DFT results

Compound; Space group; System; Method; Calculated HOMO-LUMO gap [eV]
ordered Hg0.6Zn0.4Te; Cm; Cl_Te (site 4 of 5), substitution level 1/15; SOGGA; 0.000